With optB88-vdW, we obtain for D011 nickel trialuminide a near-Fermi-level density of states (DOS, window half-width ≈ 0.4 eV) of 0.279 states/eV per atom.

Calculations on CsScCl3 (Pm-3m, no. 221) with WC+SOC yield a near-Fermi-level density of states (DOS, window half-width ≈ 0.4 eV) of 0.494 states/eV per atom.

With SCAN, we obtain for a bromine atom occupying a selenium lattice site in PdTeSe (P3m1, no. 156) (1-in-9 replacement) a near-Fermi-level density of states (DOS, window half-width ≈ 0.4 eV) of 0.417 states/eV per atom.

With DFT (PBEsol), we obtain for a neutral tellurium interstitial in manganese telluride (MnTe) (P-3m1, no. 164) (cell size N_atoms = 36) a near-Fermi-level density of states (DOS, window half-width ≈ 0.4 eV) of 0.573 states/eV per atom, a spin polarization ratio near the Fermi energy of -2.96 %, a total spin magnetic moment of the cell of 1.214 μ_B and a largest local magnetic moment (spin contribution) of 3.768 μ_B.

With DFT (PBEsol), we obtain for a neutral aluminum vacancy (10-fold site) in BaFe2Al9 (P6/mmm, no. 191) (cell size N_atoms = 24) a near-Fermi-level density of states (DOS, window half-width ≈ 0.4 eV) of 0.542 states/eV per atom.

With DFT (PBEsol), we obtain for Cu3Ir (Pm-3m, no. 221) a near-Fermi-level density of states (DOS, window half-width ≈ 0.4 eV) of 0.698 states/eV per atom, a G_H of 65.37 GPa, an E_VRH of 178.2 GPa, an ω_max(Γ) of the simulation cell of 249.4 1/cm, a direction-averaged Drude plasma frequency of 5.152 eV and a direction-averaged resistivity scaling figure of merit (ρ_0λ) of 8.310 10⁻¹⁶ Ω m².

Calculations on a neutral Si-on-Mn antisite in B20 MnSi (P213) (32-atom cell) with DFT-LDA yield a near-Fermi-level density of states (DOS, window half-width ≈ 0.4 eV) of 0.862 states/eV per atom, a spin polarization ratio near the Fermi energy of -12.04 %, a total spin magnetic moment of the cell of 9.685 μ_B and a largest local magnetic moment (spin contribution) of 0.722 μ_B.

Calculations on S substituting for N in Hf4C3N (Cmmm) (1 in 4) with DFT (PBE) yield a near-Fermi-level density of states (DOS, window half-width ≈ 0.4 eV) of 0.192 states/eV per atom.